First-principles data

| Formula | Space group | System | Theory | Remark | Result |
|---|---|---|---|---|---|
| Ba3SrMg4Ag4 | No. 38 | - | PET-OMat-S (machine-learned potential) | - | atomic volume 30.9 Å³ per atom |
| Sc3Se | No. 63 | (001) facet, 12.7 Å film | r2SCAN | - | electron work function 3.16 eV |
| Pb2SnSe2Te | P-3m1 | Cl substituting for Te, 1 in 4 | PBEsol | - | calculated gap between the highest occupied and lowest unoccupied levels 0.000 eV |
| FeRuPd6Ni4 | No. 12 | - | PBEsol | doubtful: it relaxed to a cell whose proportions differ from the given one's by over 8% | alloy formation enthalpy from the Cmmm parent compounds FePd3Ni2 and RuPd3Ni2 -0.119 meV atom⁻¹; Poisson's ratio (Voigt–Reuss–Hill average) 0.314; polycrystalline longitudinal sound velocity 5.390 km/s; isotropic aggregate VS 2.806 km/s; Debye temperature from elastic constants 397.5 K |
| Zr3PdZn8 | No. 8 | - | r2SCAN | - | lattice parameter a 8.862 Å; cell length b 5.116 Å; lattice parameter c 8.857 Å |
| LiFeHf2O6 | No. 146 | - | r2SCAN | doubtful: two programs disagree under PBEsol | formation energy per atom -2.92 eV per atom |
| Cs2OsO2Cl4 | No. 139 | (100) facet, 3.6 Å film | HSE06 | - | mean NN distance 2.397 Å; vertical distance between the film's topmost and bottommost nuclei 3.400 Å; minimum distance between any two atoms 1.721 Å |
| ScNi2Si | No. 194 | neutral missing Sc atom, 32-atom cell, from the pure elements | PBEsol | - | E_f 4.28 eV |